First-principles data

gas-phase H2 activation by Cu(acac) leading to the oxidative addition product CuH2(acac), acac: acetylacetonate by PW6B95-D3(BJ) on a saddle from the learned potential OrbMol-v2 (remark: not checked against measurements; DFT didn't confirm this saddle) -> transition-state electronic energy relative to the separated reactants (triplet path, step 1 of 2) 242.5 kJ/mol, transition-state electronic energy relative to the separated reactants (triplet path, step 2 of 2) 304.3 kJ/mol
oxidative addition Pt(CH3)2(g) + CH4(g) → PtH(CH3)3(g) by r²SCAN-D4 on a saddle from the learned potential OrbMol-v2 (remark: not checked against measurements; DFT didn't confirm this saddle) -> singlet transition-state energy without ZPE relative to the free reactants 55.1 kJ/mol
gas-phase oxidative addition Ru(cymene) + SiH4 → RuH(cymene)(SiH3), cymene: p-cymene by r²SCAN-D4 on a saddle from the learned potential OrbMol-v2 (remark: not checked against measurements; DFT didn't confirm this saddle) -> singlet transition-state energy without ZPE relative to the free reactants 42.5 kJ/mol
SiH3N(CH3)2 + BH3 → SiH4 + BH2N(CH3)2 (gas-phase ligand exchange) by PW6B95-D3(BJ) on a saddle from the learned potential OrbMol-v2 (remark: not checked against measurements; DFT didn't confirm this saddle) -> singlet transition-state energy without ZPE relative to the free reactants -78.2 kJ/mol
gas-phase abstraction from Al(CH3)3 by atomic chlorine to form Al(CH2)(CH3)2 and HCl by ωB97M-V on a saddle from the learned potential OrbMol-v2 (remark: not checked against measurements; DFT didn't confirm this saddle) -> saddle-point electronic energy relative to the reactant asymptote on the doublet potential energy surface -30.1 kJ/mol
RuOF4 + AlCl3 → RuOClF3 + AlCl2F (gas-phase ligand exchange) by r²SCAN-D4 on a saddle from the learned potential OrbMol-v2 (remark: not checked against measurements; DFT didn't confirm this saddle) -> relative electronic energy of the singlet TS for step 1 of 2 (separated reactants taken as zero) -82.2 kJ/mol
IrF6 + Zn(C2H5)2 → Ir(C2H5)F5 + Zn(C2H5)F (gas-phase ligand exchange) by r²SCAN-D4 on a saddle from the learned potential OrbMol-v2 (remark: not checked against measurements; DFT didn't confirm this saddle; strong spin-orbit coupling is left out) -> transition-state electronic energy relative to the separated reactants (quartet path, step 1 of 2) -124.5 kJ/mol
the gas-phase abstraction PtF6 + H → PtF5 + HF by PW6B95-D3(BJ) on a saddle from the learned potential OrbMol-v2 (remark: not checked against measurements; DFT didn't confirm this saddle; strong spin-orbit coupling is left out) -> saddle-point electronic energy relative to the reactant asymptote on the doublet potential energy surface -10.1 kJ/mol
gas-phase ligand exchange Ir(acac)(CO)2 + AlI3 → IrI(CO)2 + Al(acac)I2, acac: acetylacetonate by PBE0-D3(BJ) on a saddle from the learned potential OrbMol-v2 (remark: not checked against measurements; DFT didn't confirm this saddle) -> relative electronic energy of the singlet TS for step 2 of 2 (separated reactants taken as zero) -126.0 kJ/mol
gas-phase oxygen atom transfer reaction MoO2I2 + CO → MoOI2 + CO2 by PBE0-D3(BJ) on a saddle from the learned potential OrbMol-v2 (remark: not checked against measurements; DFT didn't confirm this saddle) -> transition-state electronic energy relative to the separated reactants (triplet path) 219.4 kJ/mol
gas-phase ligand exchange MoO2Br2 + Al(N(CH3)2)3 → MoO2(N(CH3)2)Br + Al(N(CH3)2)2Br by PBE0-D3(BJ) on a saddle from the learned potential OrbMol-v2 (remark: not checked against measurements; DFT didn't confirm this saddle) -> relative electronic energy of the singlet TS for step 2 of 2 (separated reactants taken as zero) -109.2 kJ/mol
silyl-transfer reaction Ir(CH2CHCH2)(CO)3 + SiH4 → Ir(SiH3)(CO)3 + CH3CHCH2 in the gas phase by ωB97M-V on a saddle from the learned potential OrbMol-v2 (remark: not checked against measurements; DFT didn't confirm this saddle) -> relative electronic energy of the singlet TS for step 1 of 2 (separated reactants taken as zero) 39.8 kJ/mol
the gas-phase abstraction MoH2Cp2 + H → MoHCp2 + H2 by r²SCAN-D4 on a saddle from the learned potential OrbMol-v2 (remark: not checked against measurements; DFT didn't confirm this saddle) -> saddle-point electronic energy relative to the reactant asymptote on the doublet potential energy surface -33.8 kJ/mol
formation of RuO2(SiH3O)2 from RuO4 and Si2H6 via gas-phase addition by PBE0-D3(BJ) on a saddle from the learned potential OrbMol-v2 (remark: not checked against measurements; DFT didn't confirm this saddle) -> singlet transition-state energy without ZPE relative to the free reactants 53.9 kJ/mol
oxidative addition W(CO)5(g) + N2H4(g) → W(NH2)2(CO)5(g) by PBE0-D3(BJ) on a saddle from the learned potential OrbMol-v2 (remark: not checked against measurements; DFT didn't confirm this saddle) -> singlet transition-state energy without ZPE relative to the free reactants 143.8 kJ/mol
oxidative addition Ru(C6H6)(g) + H2(g) → RuH2(C6H6)(g) by PBE0-D3(BJ) on a saddle from the learned potential OrbMol-v2 (remark: not checked against measurements; DFT didn't confirm this saddle) -> singlet transition-state energy without ZPE relative to the free reactants 31.1 kJ/mol, transition-state electronic energy relative to the separated reactants (triplet path, step 1 of 2) -9.6 kJ/mol
the gas-phase addition OsO4 + BH3 → OsH(O)3(BH2O) by ωB97M-V on a saddle from the learned potential OrbMol-v2 (remark: not checked against measurements; DFT didn't confirm this saddle) -> relative electronic energy of the singlet TS for step 1 of 2 (separated reactants taken as zero) 2.1 kJ/mol
IrF6 + BH3 → IrHF5 + BH2F (gas-phase ligand exchange) by ωB97M-V on a saddle from the learned potential OrbMol-v2 (remark: not checked against measurements; DFT didn't confirm this saddle; strong spin-orbit coupling is left out) -> transition-state electronic energy relative to the separated reactants (quartet path, step 1 of 2) -35.1 kJ/mol
silyl-transfer reaction MoBr4 + Si2H6 → Mo(SiH3)Br3 + SiH3Br in the gas phase by ωB97M-V on a saddle from the learned potential OrbMol-v2 (remark: not checked against measurements; DFT didn't confirm this saddle) -> transition-state electronic energy relative to the separated reactants (triplet path) 88.0 kJ/mol
the gas-phase oxidative addition W(CO)5 + SiH4 → WH(SiH3)(CO)5 by PBE0-D3(BJ) on a saddle from the learned potential OrbMol-v2 (remark: not checked against measurements; DFT didn't confirm this saddle) -> relative electronic energy of the singlet TS for step 2 of 2 (separated reactants taken as zero) -97.2 kJ/mol
gas-phase abstraction from Ta(CH3)3Cl2 by atomic hydrogen to form Ta(CH3)3Cl and HCl by PBE0-D3(BJ) on a saddle from the learned potential OrbMol-v2 (remark: not checked against measurements; DFT didn't confirm this saddle; strong spin-orbit coupling is left out) -> saddle-point electronic energy relative to the reactant asymptote on the doublet potential energy surface -13.0 kJ/mol
the gas-phase oxidative addition NiCl2 + HCl → NiHCl3 by PBE0-D3(BJ) on a saddle from the learned potential OrbMol-v2 (remark: not checked against measurements; DFT didn't confirm this saddle) -> transition-state electronic energy relative to the separated reactants (triplet path) 201.9 kJ/mol
gas-phase oxidative addition MoCp(CO)(NO) + H2 → MoH2Cp(CO)(NO) by PW6B95-D3(BJ) on a saddle from the learned potential OrbMol-v2 (remark: not checked against measurements; DFT didn't confirm this saddle) -> relative electronic energy of the singlet TS for step 1 of 2 (separated reactants taken as zero) -5.1 kJ/mol, relative electronic energy of the singlet TS for step 2 of 2 (separated reactants taken as zero) -102.9 kJ/mol
gas-phase abstraction from RhF6 by atomic hydrogen to form RhF5 and HF by PBE0-D3(BJ) on a saddle from the learned potential OrbMol-v2 (remark: not checked against measurements; DFT didn't confirm this saddle) -> transition-state electronic energy relative to the separated reactants (triplet path) 68.6 kJ/mol